DFT results

Task: estimate the PBEsol result for non-crystalline Ni<sub>72</sub>Al<sub>18</sub>O<sub>10</sub> (melt-and-quench model, FM starting guess for the moments) (remark: its elements have begun to separate, so it may depend on the cell's size; a learned potential made the glass).
Answer: density 7.40 g cm⁻³